compound & system & functional & remark & result \\
\hline
interstitial H near the HfO$_2$/Si(001) interface & 7.9 Å into the Si from interface 2, the lower (001) face of Si against HfO2, bonded to 2 Si at charge +1, bonded to 1 Si at charge -1, Fermi level at the VBM of Si, against H2 molecules & DFT (r2SCAN) & one site in one model; its depth differs with its charge; not checked against measurements & defect formation energy E$_f$ for q = +1 1.05 eV \\
Al(CH3)3I adsorbed on Mo(321) & - & r²SCAN+rVV10//rev-vdW-DF2 & the same calculation in rev-vdW-DF2 missed its lab check; some starts fell apart, so it may be short-lived & formation energy taking Al(s), CH$_4$(g), HI(g) and H$_2$(g) as the reference states -1.91 eV \\
a-InGaZnO (In:Ga:Zn = 1:2:1) with one O atom replaced by N & site mean, E$_F$ set to the CBM, μ values = ½E(N$_2$) and ½E(O$_2$) & DFT (r2SCAN) & a learned potential made the glass; not checked against measurements, and a related check on crystals missed; a single hole may be bound too weakly & E^f (q = 0) 4.51 eV \\
RuO(cymene) adsorbed on Ru(10-15) & cymene: p-cymene & optB88-vdW//rev-vdW-DF2 & the same calculation in rev-vdW-DF2 missed its lab check; a bond is so stretched that an adsorbate may be little more than its pieces & formation energy taking Ru(s), CH$_4$(g), H$_2$O(g) and H$_2$(g) as the reference states 5.79 eV \\